Formula  Symmetry  System  Method  Remark  Result
C-decorated asymmetric Σ75 (3 -4 0)/(2 -11 10) GB (52.2°) in fcc Cu  -  lowest arrangement found, 2.09 solute atoms per nm²  RPBE  not checked against measurements; may depend on the cell's size  mean solute segregation energy relative to the most stable bulk Cu site (negative for binding) -1.16 eV
atomic B adsorbed on Al/Ni-terminated NiAl(110)  -  -  optB88-vdW//rev-vdW-DF2  the same calculation in rev-vdW-DF2 missed its lab check  formation energy relative to BH3(g) and H2(g) -0.26 eV
pristine W(110)  -  C atom (in C6H5S; bonded to H and 2 C, and to W of the surface; C-C 1.44 to 1.47 Å, C-surface W 2.20 Å; one of 2 alike) of reacted PhSH (split into C6H5S (on W) and H (on W)), areal coverage of 0.88 per square nanometer  RPBE ΔSCF on r2SCAN+rVV10 geometries  not checked against measurements; other products may be lower  core-level C 1s binding-energy shift (relative to C bonded to H and 2 C in gaseous PhSH, 1.39 and 1.39 Å from its heavy neighbours, after adding the adsorbate-free surface's work function) -1.60 eV
polar orthorhombic (Pca21) ZrO2 with Ni on 6.25% of the cation sites and compensating vacancies on 3.12% of the O sites  -  stress-free, one quasi-random Zr30Ni2O62 cell, uniform polarization reversal with the polar and spacer layers swapping roles  r2SCAN+rVV10  -  saddle-point volume per cation site 33.80 Å3; calculated band gap (at the transition state) 2.3 eV
Si(100)-(2×1), with one H on each dimer atom  -  band of the rock of CH3 bonded to N (mixed with the rock of CH3 bonded to C; the higher in wavenumber of 2 such; one mode per cell) at the reacting site after the step Si-H* + Hf(NEtMe)4 → Si-NEtMe* + HfH(NEtMe)3, 1.2 nm² cell  GGA-PBEsol  not checked against measurements; the product may have lower forms  per-cell infrared absorption intensity for light polarized normal to the surface 4.5 km/mol
BHN(C(CH3)(NCH3))(CH3)* + H* formation from BH2N(C(CH3)(NCH3))(CH3)* on a (10-15)-oriented Ru surface  -  -  RPBE//rev-vdW-DF2  not checked against measurements; a bond is so stretched that an adsorbate may be little more than its pieces  ΔrE for separately adsorbed species -0.77 eV
the gas-phase silylation Sn(CH3)4 + SiH4 → Sn(SiH3)(CH3)3 + CH4  -  -  ωB97X-D3(BJ)  -  molar activation entropy from infinitely separated reactants along the singlet reaction path at 1 bar and 298 K -119.0 J/(mol K); ZPE correction to the singlet barrier height measured from the isolated reactants -4.6 kJ mol⁻¹
bare cubic TaN(100), distorted  -  bis(2,4-dimethylpentadienyl)ruthenium adsorbed, supercell area 1.54 nm², p_gas = 10 Pa  transition-state theory on r2SCAN+rVV10  not checked against measurements; includes a rearrangement of the surface; its electronic state is in doubt; the adsorbed molecule has a nearly broken bond; the ideal slab's distortion is peculiar to this cell  log10 of the equilibrium fractional coverage by the intact molecule at 250 °C, ignoring reactions 0.0
α-Al2O3  R-3c, rhombohedral  aluminum-site gold (AuAl), ground-state configuration in each charge state  r²SCAN  not checked against measurements  charge-state -1 relaxation volume, Fermi level pinned to the valence band edge 13.8 Å3; relaxation volume at charge -1, Fermi level at the bottom of the conduction band 5.8 Å3
substitutional defect S_Se in an unsupported InSe sheet one monolayer thick  -  -  HSE  -  q at EF = E_VBM + Eg/2 0.00 e; only stable charge state q 0.00 e
(210) MgO surface  Fm-3m, cubic  15.9 Å thick slab, relaxed (1×1) surface cell, cleaved between planes 0.94 Å apart, both surfaces terminated by Mg and O  r²SCAN  on a k-mesh that may miss the band edges  calculated slab bandgap with surface states 3.95 eV
Al(CH3CH(CH2)CH3)(dmap) adsorbed on Al-terminated θ-CuAl2(001)  -  dmap: 1-dimethylamino-2-propoxide  RPBE//rev-vdW-DF2  the same calculation in rev-vdW-DF2 missed its lab check  formation energy (reference states: Al(s), CH4(g), H2O(g), NH3(g), H2(g)) 7.45 eV
Rh  Fm-3m  Cd on Rh's site  r²SCAN  the same calculation in PBEsol missed its lab check  relaxation volume 4.8 Å3; slope of the defect formation energy versus biaxial strain in the (111) plane (tensile positive) -123 meV/%; dE_f/dε (uniaxial stress ∥ [100], tensile ε > 0) -32 meV/%
amorphous InGaZnO4 quenched at 3 K/ps  -  Ga atom (neighbours O at 1.80, 1.81 and 1.88 Å; nearest metal In at 2.93 Å; 1.71 Å from the defect) with the most spin in its sphere at an O vacancy (charge +1; the missing O was bonded to 2 In and 1 Ga; nearest metals Ga at 1.7 Å, In at 1.9 Å, In at 2.4 Å, Zn at 3.2 Å and Zn at 3.3 Å)  LAK on r2SCAN geometries  not checked against measurements; a learned potential made the glass; the isotropic part lacks core polarization; this form is never the stable one in HSE06  A_iso(⁶⁹Ga) 1161 MHz; principal hyperfine parameter Aii(⁶⁹Ga), smallest by absolute value 1087 MHz; ⁶⁹Ga hyperfine coupling Ayy (intermediate-magnitude principal value) 1092 MHz; ⁶⁹Ga hyperfine tensor eigenvalue of greatest magnitude 1305 MHz
otherwise clean Si0.5Ge0.5(001)-2×1 with its in-plane lattice constant fixed to that of Si (strain −2.0%)  -  reaction BH2* → BH* + H* (decomposition of an adsorbed fragment; the group's H moves to a surface Si atom that is three or more bonds from its site, and its B atom bonds to a surface Si atom that is two bonds from its site) at the two atoms of one dimer (Si-BH2 and Si-H), slab model with a 2.36 nm² lateral cell  RPBE//r2SCAN+rVV10  r2SCAN+rVV10 missed its lab check on barriers; a state with two lone dangling bonds may have a lower, spin-polarized form; one random arrangement of the alloy; the surface rearranged as it relaxed  reaction barrier 2.15 eV; reverse barrier 2.13 eV
oxidative attack of Br2 on the Ga–As bond of the GaCl2(H2O)–AsH2 cluster model of GaAs in water  -  microsolvated by 3 additional H2O, c(etchant) = 1 mol/L, oxidation in multiple steps  LC-ωPBE-D3(BJ)/SMD//B3LYP-D4  this method missed its lab check; includes the metal's uptake of water; the metal may hold too few waters  G_rel of the reactant complex (RC) at 25 °C, with the infinitely separated reactants set to zero 0.6 kJ mol⁻¹; Gibbs energy of the first transition state relative to the separated reactants (As-Br forms and Br-Br breaks, 25 °C) 0.9 kJ/mol; Gibbs energy of the first intermediate relative to the separated reactants (with the bond whole and no new group other than water on the metal after the oxidant has split, 25 °C) -141.2 kJ/mol; Gibbs energy of the second transition state relative to the separated reactants (As-O forms, As-Br breaks and H transfer, 25 °C) -23.0 kJ/mol; Gibbs energy of the second intermediate relative to the separated reactants (with the bond whole and no new group other than water on the metal after the oxidant has split, 25 °C) -145.3 kJ/mol; Gibbs energy of the third intermediate relative to the separated reactants (with the bond whole and no new group other than water on the metal after the oxidant has split, 25 °C) -148.3 kJ/mol
fluorine-passivated β-Ga2O3(010) with 11.6 fluorine atoms per nm²  -  reaction Ga(OCH3)3* → Ga vacancy + Ga(OCH3)3(g) at a top Ga atom (originally bonded to 3 F and 2 O), periodic surface cell, 1.37 nm² in area  ωB97M-V//r2SCAN+rVV10  not checked against measurements; a state may be metastable; the surface is metastable, as it has a lower form  E_des(etch product) 5.97 eV
freestanding (111)-oriented Hf0.5Zr0.5O2 thin film 5 cation layers thick, cut from the ferroelectric orthorhombic Pca2_1 phase  -  c as the polar axis, Hf layers alternating with Zr layers, 45 Å² surface cell with 1 H2O added to each side and 1 H⁺ removed from the positive side and placed on the negative side  LDA on r2SCAN+rVV10 geometries  not checked against measurements  specific surface energy (mean of both faces, relative to the crystal and free H2O at 0 K) 0.8 J m⁻²; energy above the monoclinic bulk (space group P21/c), with H2O referenced to the free molecule at 0 K 275.8 meV per cation; ΔE_bulk of the parent phase relative to the m-phase (P21/c) 43.3 meV per cation; reaction energy per cell of the bare film taking up H2O (negative when exothermic) -4.360 eV
wurtzite InN  P63mc, hexagonal  nitrogen-site oxygen (ON), 1E20 defects/cc, defect charge +1, free-carrier scattering off  HSE06 (partly with r2SCAN force constants) + T-matrix and Boltzmann transport  the same calculation in r2SCAN missed its lab check on dopants that give free carriers  mean phonon-defect scattering rate τ⁻¹ at 0.5 THz from the mass perturbation VM alone 5.3e-06 ns⁻¹; mean phonon-defect scattering rate τ⁻¹ at 1 THz from the mass perturbation VM alone 8.2e-05 ns⁻¹; mean phonon-defect scattering rate τ⁻¹ at 1.5 THz from the mass perturbation VM alone 0.00040 ns⁻¹; mean phonon-defect scattering rate τ⁻¹ at 2 THz from the mass perturbation VM alone 0.0013 ns⁻¹; mean phonon-defect scattering rate τ⁻¹ at 3 THz from the mass perturbation VM alone 0.0099 ns⁻¹; mean phonon-defect scattering rate τ⁻¹ at 4 THz from the mass perturbation VM alone 0.0071 ns⁻¹
bare anatase TiO2(101) slab  -  etch step CH2F2(g) → CH2F (on 1 O and 1 Ti) + F (on 1 Ti) (CH2F2 breaking its C-F bond), simulation box with 1.16 nm² in-plane area  r2SCAN+rVV10  charges from the smooth valence density  sum of the Bader charges of the atoms from the gas phase at the TS -0.01 e; total QTAIM charge of the gas-derived atoms with the reaction products adsorbed -0.02 e
MoOBr4(ads) → MoOBr3(ads) + Br(ads) on the Mo(321) surface  -  -  optB88-vdW//rev-vdW-DF2  this method puts whole depositions too far uphill  ΔrE for separately adsorbed species -2.44 eV
V_O near the interface of HfO2/SiO2 on Si0.75Ge0.25(001) pseudomorphically strained to Si  -  1.2 Å into the amorphous SiO2 from interface 1, the upper (001) face of Si0.75Ge0.25 against SiO2, total charge +1, reaction: among the atoms of Si-H-Si, a step that breaks Si-H and forms O-H  HISS  one path at one site in one model; the products have a lower arrangement; not checked against measurements  EFS − EIS 1.89 eV
a-SiO2 slab with 4.1 surface OH per nm²  -  tetrakis(dimethylamido)hafnium adsorbed on a full inhibitor layer of pivalic acid (bound by tBuCOOH + OH* → C5H9O2* + H2O; 2.8 per nm²), less one molecule per cell,, 1.45 nm² of surface per supercell  transition-state theory on rev-vdW-DF2//r2SCAN+rVV10  not checked against measurements; one patch of a glass that a learned potential made; the slab has a lower form; with estimated vibrations  Arrhenius activation energy for molecular desorption (250 °C) 0.73 eV; 150 °C rate constant for desorption as the intact molecule, as log10(k/s⁻¹) 10.3; 250 °C rate constant for desorption as the intact molecule, as log10(k/s⁻¹) 12.0
(110) face of Os2Al3-type Ru2Al3 with an isolated H adatom in each surface cell  -  155 Å² surface supercell  LAK + Boltzmann transport  the same calculation in r2SCAN missed its lab check on pure metals  complement of the specularity parameter, 1 - p (0 for specular scattering) 0.559; Δρ·d per surface, thick-film limit, averaged over current directions 28.66 μΩ cm nm; resistivity increase due to surface scattering times film thickness, per surface, for thick films carrying current along [1-10] 19.03 μΩ cm nm; resistivity increase due to surface scattering times film thickness, per surface, for thick films carrying current along [001] 38.31 μΩ cm nm; non-specular (diffuse) scattering cross section per defect 23.6 Å²; rise in ρd above the clean-surface value, normalised to one defect per nm² 12.08 μΩ cm nm